DFT results

Formula; Space group; lab value; Method; Remark; Result
Gd2SrO4; No. 62; -; Boltzmann equation in r²SCAN; without scattering by spins; "κph anisotropy ratio (max/min, 300 K, r2SCAN-BTE) 2.44; lattice thermal conductivity along the least conductive direction at 300 K (BTE, r2SCAN) 2.06 W/(m K); isotropic average of the lattice thermal conductivity at 300 K at the r2SCAN level 3.08 W/(m K)"
Cr4GeS8; No. 216; -; Boltzmann equation in r²SCAN; without scattering by spins; "κph anisotropy ratio (max/min, 300 K, r2SCAN-BTE) 1.00; lattice thermal conductivity along the least conductive direction at 300 K (BTE, r2SCAN) 13.21 W/(m K); isotropic average of the lattice thermal conductivity at 300 K at the r2SCAN level 13.21 W/(m K)"
SnZnCuAgTe4; No. 82; -; Boltzmann equation in r²SCAN+rVV10; without scattering by electrons; "κph anisotropy ratio (max/min, 300 K, r2SCAN-BTE) 1.20; lattice thermal conductivity along the least conductive direction at 300 K (BTE, r2SCAN) 2.94 W/(m K); orientation-averaged phonon thermal conductivity at 300 K from r²SCAN Boltzmann transport calculations 3.33 W/(m K)"
M-type GdTaO4; C2/c; -; Boltzmann equation in r²SCAN; without scattering by spins; "κph anisotropy ratio (max/min, 300 K, r2SCAN-BTE) 1.46; lattice thermal conductivity along the least conductive direction at 300 K (BTE, r2SCAN) 4.34 W/(m K); isotropic average of the lattice thermal conductivity at 300 K at the r2SCAN level 5.48 W/(m K)"
Si2Se; No. 63; -; Boltzmann equation in r²SCAN+rVV10; without scattering by electrons; "κph anisotropy ratio (max/min, 300 K, r2SCAN-BTE) 15.51; vdW-corrected r2SCAN phonon thermal conductivity κph in the direction of poorest heat conduction at 300 K 2.06 W/(m K); orientation-averaged phonon thermal conductivity at 300 K from r²SCAN Boltzmann transport calculations 20.30 W/(m K)"
TeSeBr; No. 2; -; Boltzmann equation in r²SCAN+rVV10; without scattering by electrons; "κph anisotropy ratio (max/min, 300 K, r2SCAN-BTE) 6.64; lattice thermal conductivity along the least conductive direction at 300 K (BTE, r2SCAN) 0.34 W/(m K); orientation-averaged phonon thermal conductivity at 300 K from r²SCAN Boltzmann transport calculations 0.99 W/(m K)"
Zn3MnS4; P3m1; -; Boltzmann equation in r²SCAN+rVV10; without scattering by spins; "κph anisotropy ratio (max/min, 300 K, r2SCAN-BTE) 1.25; lattice thermal conductivity along the least conductive direction at 300 K (BTE, r2SCAN) 16.64 W/(m K); average lattice thermal conductivity at 300 K (r2SCAN+rVV10) 19.43 W/(m K)"
perovskite CrHoO3; -; -; Boltzmann equation in r²SCAN; without scattering by spins; "κph anisotropy ratio (max/min, 300 K, r2SCAN-BTE) 1.11; lowest directional κL at 300 K (r2SCAN) 8.87 W/(m K); orientation-averaged phonon thermal conductivity at 300 K from r²SCAN Boltzmann transport calculations 9.28 W/(m K)"
Mg6SeS5; No. 12; -; Boltzmann equation in r²SCAN; -; "κph anisotropy ratio (max/min, 300 K, r2SCAN-BTE) 1.10; lattice thermal conductivity along the least conductive direction at 300 K (BTE, r2SCAN) 6.06 W/(m K); r2SCAN BTE mode-averaged phonon linewidth normalized by frequency at 300 K 1.74 %; isotropic average of the lattice thermal conductivity at 300 K at the r2SCAN level 6.27 W/(m K)"
Gd3InO6; R-3; -; Boltzmann equation in r²SCAN; without scattering by spins; "κph anisotropy ratio (max/min, 300 K, r2SCAN-BTE) 1.15; lattice thermal conductivity along the least conductive direction at 300 K (BTE, r2SCAN) 9.69 W/(m K); orientation-averaged phonon thermal conductivity at 300 K from r²SCAN Boltzmann transport calculations 10.64 W/(m K); r²SCAN κl,avg at T = 300 K and grain size d = 20 nm 2.98 W/(m K)"
AgTe2; No. 205; -; Boltzmann equation in r²SCAN; "without scattering by electrons; metallic, and in good metals electrons carry most of the heat; the lattice part leaves out scattering by electrons, so may be too high"; "κph anisotropy ratio (max/min, 300 K, r2SCAN-BTE) 1.00; lattice thermal conductivity along the least conductive direction at 300 K (BTE, r2SCAN) 0.72 W/(m K); isotropic average of the lattice thermal conductivity at 300 K at the r2SCAN level 0.70 W/(m K)"
MoF3; No. 167; -; Boltzmann equation in r²SCAN; without scattering by spins; "κph anisotropy ratio (max/min, 300 K, r2SCAN-BTE) 1.71; lattice thermal conductivity along the least conductive direction at 300 K (BTE, r2SCAN) 6.21 W/(m K); isotropic average of the lattice thermal conductivity at 300 K at the r2SCAN level 7.67 W/(m K)"
AlGd3O; No. 221; -; Boltzmann equation in r²SCAN+rVV10; "without scattering by electrons or spins; metallic, and in good metals electrons carry most of the heat; the lattice part leaves out scattering by electrons, so may be too high"; "κph anisotropy ratio (max/min, 300 K, r2SCAN-BTE) 1.00; lattice thermal conductivity along the least conductive direction at 300 K (BTE, r2SCAN) 7.97 W/(m K); average lattice thermal conductivity at 300 K (r2SCAN+rVV10) 7.97 W/(m K)"
Cr3CoMg2S8; No. 166; -; Boltzmann equation in r²SCAN; without scattering by spins; "κph anisotropy ratio (max/min, 300 K, r2SCAN-BTE) 1.03; lattice thermal conductivity along the least conductive direction at 300 K (BTE, r2SCAN) 19.98 W/(m K); isotropic average of the lattice thermal conductivity at 300 K at the r2SCAN level 20.19 W/(m K)"
TiSn7O16; Immm; -; Boltzmann equation in r²SCAN; -; "κph anisotropy ratio (max/min, 300 K, r2SCAN-BTE) 1.14; lattice thermal conductivity along the least conductive direction at 300 K (BTE, r2SCAN) 21.74 W/(m K); r2SCAN BTE mode-averaged phonon linewidth normalized by frequency at 300 K 1.00 %; isotropic average of the lattice thermal conductivity at 300 K at the r2SCAN level 23.5 W/(m K)"
zinc-blende CdSe; -; CdSe (wurtzite, P63mc): thermal conductivity 6.2 W/(m K) (single crystal); Boltzmann equation in r²SCAN+rVV10; -; "κph anisotropy ratio (max/min, 300 K, r2SCAN-BTE) 1.00; lattice thermal conductivity along the least conductive direction at 300 K (BTE, r2SCAN) 7.07 W/(m K); mode-averaged phonon linewidth normalized by frequency at 300 K in r2SCAN with van der Waals corrections 2.6 %; orientation-averaged phonon thermal conductivity at 300 K from r²SCAN Boltzmann transport calculations 7.07 W/(m K)"